Simulation summary

[rev-vdW-DF2//PBE0-D3(BJ)] gas-phase reaction CH2CCHCHCHCCH → CHCCHCHCHCCH + H: enthalpy change for the reaction at 298 K = 340.0 kJ mol⁻¹
[ωB97M-V//ωB97X-D3(BJ)] the gas-phase insertion In(CH3)3 + GeH2 → In(GeH2CH3)(CH3)2: molar reaction enthalpy Δ_rH at T = 298 K = -202.4 kJ mol⁻¹, reaction Gibbs energy Δ_rG at 100 °C and 1 bar = -147.6 kJ mol⁻¹, reaction Gibbs energy Δ_rG at 200 °C and 1 bar = -132.5 kJ mol⁻¹, reaction Gibbs energy Δ_rG at 300 °C and 1 bar = -117.4 kJ mol⁻¹, reaction Gibbs energy Δ_rG at 400 °C and 1 bar = -102.4 kJ mol⁻¹
[ωB97M-V//ωB97X-D3(BJ)] gas-phase protolysis Rh(C2H4)2(acac) + HI → Rh(C2H4)2I + Hacac, Hacac: acetylacetone (enol), acac: acetylacetonate (remark: this method missed its lab check on transition metals' reaction enthalpies): molar reaction enthalpy Δ_rH at T = 298 K = 36.7 kJ mol⁻¹, reaction Gibbs energy Δ_rG at 100 °C and 1 bar = 15.9 kJ mol⁻¹, reaction Gibbs energy Δ_rG at 200 °C and 1 bar = 10.4 kJ mol⁻¹, reaction Gibbs energy Δ_rG at 300 °C and 1 bar = 5.1 kJ mol⁻¹, reaction Gibbs energy Δ_rG at 400 °C and 1 bar = -0.1 kJ mol⁻¹
[r2SCAN-D4//PBE0-D3(BJ)] the gas-phase reaction CH3CH2NH2 → C2H5 + NH2 (remark: not checked against measurements): enthalpy change for the reaction at 298 K = 321.5 kJ mol⁻¹
[r2SCAN-D4//ωB97X-D3(BJ)] gas-phase ligand exchange Nb((CH3)3CN)(N(CH3)2)3 + AlH(CH3)2 → NbH((CH3)3CN)(N(CH3)2)2 + Al(N(CH3)2)(CH3)2 (remark: not checked against measurements): molar reaction enthalpy Δ_rH at T = 298 K = -7.3 kJ mol⁻¹
[PBE0-D3(BJ)//ωB97X-D3(BJ)] gas-phase ligand metathesis of bis(cyclopentadienyl)dihydridotungsten with BCl3 giving chlorobis(cyclopentadienyl)hydridotungsten and BHCl2 (remark: not checked against measurements): molar reaction enthalpy Δ_rH at T = 298 K = 10.9 kJ mol⁻¹
[PW6B95-D3(BJ)//ωB97X-D3(BJ)] homogeneous gas-phase protolytic reaction between TaClI4 and HCl producing TaCl2I3 and HI (remark: the same calculation in ωB97M-V missed its lab check on transition metals' reaction enthalpies): molar reaction enthalpy Δ_rH at T = 298 K = -13.3 kJ mol⁻¹
[PBE0-D3(BJ)//ωB97X-D3(BJ) (ωB97X-V for some structures)] gas-phase ligand exchange Ru(Me-amd)2(CO)2 + SiH(CH3)3 → RuH(Me-amd)(CO)2 + Si(CH3)3(N(C(CH3)(NCH3))(CH3)), Me-amd: N,N'-dimethylacetamidinate (remark: not checked against measurements): molar reaction enthalpy Δ_rH at T = 298 K = 11.7 kJ mol⁻¹
[PBE0-D3(BJ)//ωB97X-D3(BJ)] homogeneous gas-phase protolytic reaction between GeH4 and (CH3)2NNH2 producing GeH3NHN(CH3)2 and H2: molar reaction enthalpy Δ_rH at T = 298 K = 13.1 kJ mol⁻¹
[ωB97M-V//ωB97X-D3(BJ)] the gas-phase abstraction SiH(N(CH3)2)3 + Br → SiH(N(CH2)(CH3))(N(CH3)2)2 + HBr: molar reaction enthalpy Δ_rH at T = 298 K = 20.3 kJ mol⁻¹, reaction Gibbs energy Δ_rG at 100 °C and 1 bar = 6.6 kJ mol⁻¹, reaction Gibbs energy Δ_rG at 200 °C and 1 bar = 2.5 kJ mol⁻¹, reaction Gibbs energy Δ_rG at 300 °C and 1 bar = -1.7 kJ mol⁻¹, reaction Gibbs energy Δ_rG at 400 °C and 1 bar = -6.0 kJ mol⁻¹
[PBE0-D3(BJ)//ωB97X-D3(BJ)] gas-phase protolysis Ni(Me-amd)2 + HCOOH → Ni(Me-amd)(HCOO) + HMe-amd, HMe-amd: N,N'-dimethylacetamidine, Me-amd: N,N'-dimethylacetamidinate (remark: the same calculation in ωB97M-V missed its lab check on transition metals' reaction enthalpies; spin-contaminated): molar reaction enthalpy Δ_rH at T = 298 K = -12.3 kJ mol⁻¹
[ωB97M-V//ωB97X-D3(BJ)] gas-phase reaction Mo(CO)5 + Si(OH)(NH2)3 → MoH(OSi(NH2)3)(CO)5, second reactant: a molecular model of a silanol on nitride; surface modeled: silicon nitride (remark: not checked against measurements; the path may end in a higher isomer of the product): molar reaction enthalpy Δ_rH at T = 298 K = -15.3 kJ mol⁻¹, reaction Gibbs energy Δ_rG at 100 °C and 1 bar = 50.7 kJ mol⁻¹, reaction Gibbs energy Δ_rG at 200 °C and 1 bar = 69.4 kJ mol⁻¹, reaction Gibbs energy Δ_rG at 300 °C and 1 bar = 88.0 kJ mol⁻¹, reaction Gibbs energy Δ_rG at 400 °C and 1 bar = 106.5 kJ mol⁻¹
[PW6B95-D3(BJ)//ωB97X-D3(BJ)] gas-phase protolysis Cu(acac)2 + (CH3)3CNH2 → Cu((CH3)3CNH)(acac) + Hacac, Hacac: acetylacetone (enol), acac: acetylacetonate (remark: the same calculation in ωB97M-V missed its lab check on transition metals' reaction enthalpies): molar reaction enthalpy Δ_rH at T = 298 K = 92.8 kJ mol⁻¹
[ωB97M-V//ωB97X-D3(BJ)] the gas-phase ligand exchange Ni(CH2CHCH2)2 + SiCl(CH3)3 → Ni(CH2CHCH2)Cl + Si(CH2CHCH2)(CH3)3 (remark: not checked against measurements): molar reaction enthalpy Δ_rH at T = 298 K = 83.6 kJ mol⁻¹, reaction Gibbs energy Δ_rG at 100 °C and 1 bar = 66.6 kJ mol⁻¹, reaction Gibbs energy Δ_rG at 200 °C and 1 bar = 63.0 kJ mol⁻¹, reaction Gibbs energy Δ_rG at 300 °C and 1 bar = 59.6 kJ mol⁻¹, reaction Gibbs energy Δ_rG at 400 °C and 1 bar = 56.4 kJ mol⁻¹
[PBE0-D3(BJ)//ωB97X-D3(BJ)] silylation channel of the gas-phase MoI4 + Si2H6 reaction leading to Mo(SiH3)I3 + SiH3I (remark: not checked against measurements): molar reaction enthalpy Δ_rH at T = 298 K = 27.9 kJ mol⁻¹
[ωB97M-V//ωB97X-D3(BJ)] gas-phase ligand-exchange reaction NbHF4 + AlH3 → NbH2F3 + AlH2F (remark: not checked against measurements): molar reaction enthalpy Δ_rH at T = 298 K = -15.2 kJ mol⁻¹, reaction Gibbs energy Δ_rG at 100 °C and 1 bar = -20.3 kJ mol⁻¹, reaction Gibbs energy Δ_rG at 200 °C and 1 bar = -21.6 kJ mol⁻¹, reaction Gibbs energy Δ_rG at 300 °C and 1 bar = -22.8 kJ mol⁻¹, reaction Gibbs energy Δ_rG at 400 °C and 1 bar = -24.0 kJ mol⁻¹
[ωB97M-V//ωB97X-D3(BJ)] gas-phase reaction CoCl2 + HN(CH3)2 → Co(N(CH3)2)Cl + HCl (remark: this method missed its lab check on transition metals' reaction enthalpies): molar reaction enthalpy Δ_rH at T = 298 K = 87.2 kJ mol⁻¹, reaction Gibbs energy Δ_rG at 100 °C and 1 bar = 85.0 kJ mol⁻¹, reaction Gibbs energy Δ_rG at 200 °C and 1 bar = 84.5 kJ mol⁻¹, reaction Gibbs energy Δ_rG at 300 °C and 1 bar = 83.9 kJ mol⁻¹, reaction Gibbs energy Δ_rG at 400 °C and 1 bar = 83.2 kJ mol⁻¹
[r2SCAN-D4//ωB97X-D3(BJ)] the gas-phase ligand exchange Zr(C2H5)F3 + Zn(C2H5)2 → Zr(C2H5)2F2 + Zn(C2H5)F (remark: not checked against measurements): molar reaction enthalpy Δ_rH at T = 298 K = 113.6 kJ mol⁻¹
[PBE0-D3(BJ)//ωB97X-D3(BJ)] gas-phase ligand-exchange reaction MoO2F2 + SiH2I2 → MoO2FI + SiH2FI (remark: not checked against measurements): molar reaction enthalpy Δ_rH at T = 298 K = -48.7 kJ mol⁻¹
[ωB97M-V//ωB97X-D3(BJ)] homogeneous gas-phase protolytic reaction between In(CH3)Cl2 and HCl producing InCl3 and CH4: molar reaction enthalpy Δ_rH at T = 298 K = -101.2 kJ mol⁻¹, reaction Gibbs energy Δ_rG at 100 °C and 1 bar = -92.9 kJ mol⁻¹, reaction Gibbs energy Δ_rG at 200 °C and 1 bar = -90.7 kJ mol⁻¹, reaction Gibbs energy Δ_rG at 300 °C and 1 bar = -88.4 kJ mol⁻¹, reaction Gibbs energy Δ_rG at 400 °C and 1 bar = -85.9 kJ mol⁻¹
[PBE0-D3(BJ)//ωB97X-D3(BJ)] gas-phase reaction Sn(N(CH3)2)4 + Al(CH3)3 → Sn(N(CH3)2)3(CH3) + Al(N(CH3)2)(CH3)2 (remark: not checked against measurements): molar reaction enthalpy Δ_rH at T = 298 K = -81.1 kJ mol⁻¹
[PBE0-D3(BJ)//ωB97X-D3(BJ)] the gas-phase insertion NbH3Cp2 + SiF2 → NbH2(SiHF2)Cp2 (remark: the same calculation in ωB97M-V missed its lab check on transition metals' reaction enthalpies): molar reaction enthalpy Δ_rH at T = 298 K = -221.4 kJ mol⁻¹
[CCSD(T)//ωB97X-D3(BJ)] the gas-phase ligand exchange NiCl2 + In(CH3)3 → Ni(CH3)Cl + In(CH3)2Cl (remark: not checked against measurements): molar reaction enthalpy Δ_rH at T = 298 K = -2.0 kJ mol⁻¹
[PBE0-D3(BJ)//ωB97X-D3(BJ)] the gas-phase abstraction Rh(EtCp)(cod) + H → Rh(cyclo[CH2CH2CHCHCH2CHCHCH])(EtCp) + H2, cod: 1,5-cyclooctadiene (remark: the same calculation in ωB97M-V missed its lab check on transition metals' reaction enthalpies): molar reaction enthalpy Δ_rH at T = 298 K = -58.7 kJ mol⁻¹